When interstitial hydrogen in amorphous indium gallium zinc oxide (In:Ga:Zn = 2:1:1) (charge -1 (hydroxyl), O–In bond lengths 2.15, 2.25 and 2.35 Å, H to next O 2.04 Å) is calculated with r²SCAN (remark: a learned potential made the glass; this method's wavenumbers just missed their lab check), the O-H stretching vibration wavenumber without anharmonic correction is 3451 1/cm, the O-H bond length is 0.981 Å and the H Bader charge is 0.60 e.
We ran r²SCAN on H interstitial in an amorphous In-Ga mixed oxide (In:Ga = 1:1 by moles of metal) (q = -1, H attached to an O that binds Ga at 1.87 Å, Ga at 2.22 Å and In at 2.36 Å, with the second-nearest O 1.76 Å from H) (remark: a learned potential made the glass; this method's wavenumbers just missed their lab check) and found that its O-H stretching vibration wavenumber without anharmonic correction is 3294 1/cm, its O-H bond length is 0.987 Å and its H Bader charge is 0.61 e.
We ran r²SCAN on H interstitial in an amorphous Ga-Zn mixed oxide (Ga:Zn = 2:1 by moles of metal) (OH species in charge state -1, O–Ga bond length 1.88 Å, O–Zn bond length 2.09 Å, nonbonded H···O 2.19 Å to the next O) (remark: a learned potential made the glass; this method's wavenumbers just missed their lab check) and found that its O-H stretching vibration wavenumber without anharmonic correction is 3718 1/cm, its O-H bond length is 0.966 Å and its H Bader charge is 0.58 e.
When H interstitial in an amorphous In-Zn mixed oxide (In:Zn = 1:1 by moles of metal) (q = +1, H attached to an O that binds In at 2.12 Å, In at 2.16 Å and Zn at 2.46 Å, with the second-nearest O 1.45 Å from H) is calculated with r²SCAN (remark: a learned potential made the glass; this method's wavenumbers just missed their lab check), the O-H stretching vibration wavenumber without anharmonic correction is 2302 1/cm, the O-H bond length is 1.040 Å and the H Bader charge is 0.62 e.
When interstitial H in amorphous InGaZnO4 of low density (4.75 g/cm³) (charge +1, as a hydroxyl whose O is bonded to In at 2.18 Å, In at 2.20 Å, with the next O 2.62 Å from H) is calculated with r²SCAN (remark: a learned potential made the glass; this method's wavenumbers just missed their lab check), the O-H stretching vibration wavenumber without anharmonic correction is 3700 1/cm, the O-H bond length is 0.970 Å and the H Bader charge is 0.58 e.
We ran r²SCAN on interstitial H in amorphous Ga-Zn oxide (Ga:Zn = 1:5) (charge +1, as a hydroxyl whose O is bonded to Zn at 1.98 Å, Zn at 2.02 Å, Zn at 2.03 Å, with the next O 1.66 Å from H) (remark: a learned potential made the glass; this method's wavenumbers just missed their lab check) and found that its O-H stretching vibration wavenumber without anharmonic correction is 2869 1/cm, its O-H bond length is 1.008 Å and its H Bader charge is 0.62 e.
When interstitial hydrogen in amorphous indium gallium zinc oxide (In:Ga:Zn = 1:3:6) (charge -1, H bonded to an O whose Zn neighbours lie at 1.93 and 1.98 Å, next O at 1.76 Å from the H) is calculated with r²SCAN (remark: a learned potential made the glass; this method's wavenumbers just missed their lab check), the O-H stretching vibration wavenumber without anharmonic correction is 3381 1/cm, the O-H bond length is 0.980 Å and the H Bader charge is 0.60 e.
When H interstitial in an amorphous In-Ga mixed oxide (In:Ga = 1:5 by moles of metal) (charge -1, H bonded to an O whose Ga neighbours lie at 1.95 and 2.18 Å, next O at 2.26 Å from the H) is calculated with r²SCAN (remark: a learned potential made the glass; this method's wavenumbers just missed their lab check), the O-H stretching vibration wavenumber without anharmonic correction is 3734 1/cm, the O-H bond length is 0.965 Å and the H Bader charge is 0.58 e.
We ran r²SCAN on interstitial hydrogen in amorphous indium gallium zinc oxide (In:Ga:Zn = 1:4:1) (charge -1, H bonded to an O whose Ga neighbours lie at 1.92 and 2.02 Å, next O at 2.34 Å from the H) (remark: a learned potential made the glass; this method's wavenumbers just missed their lab check) and found that its O-H stretching vibration wavenumber without anharmonic correction is 3689 1/cm, its O-H bond length is 0.969 Å and its H Bader charge is 0.58 e.
When interstitial hydrogen in amorphous indium gallium zinc oxide (In:Ga:Zn = 3:2:1) (OH species in charge state +1, O–Ga bond length 1.87 Å, O–In bond length 2.18 Å, nonbonded H···O 1.46 Å to the next O) is calculated with r²SCAN (remark: a learned potential made the glass; this method's wavenumbers just missed their lab check), the O-H stretching vibration wavenumber without anharmonic correction is 2492 1/cm, the O-H bond length is 1.028 Å and the H Bader charge is 0.64 e.
When hydrogen interstitial in a-Ga2O3 (charge +1, H bonded to an O whose Ga neighbours lie at 1.88 and 1.94 Å, next O at 2.17 Å from the H) is calculated with r²SCAN (remark: a learned potential made the glass; this method's wavenumbers just missed their lab check), the O-H stretching vibration wavenumber without anharmonic correction is 3550 1/cm, the O-H bond length is 0.976 Å and the H Bader charge is 0.63 e.
We ran r²SCAN on H interstitial in an amorphous In-Zn mixed oxide (In:Zn = 2:1 by moles of metal) (charge +1, hydroxyl O bonded to Zn at 2.11 Å and In at 2.14 and 2.35 Å, next O at 2.14 Å from H) (remark: a learned potential made the glass; this method's wavenumbers just missed their lab check) and found that its O-H stretching vibration wavenumber without anharmonic correction is 3560 1/cm, its O-H bond length is 0.976 Å and its H Bader charge is 0.61 e.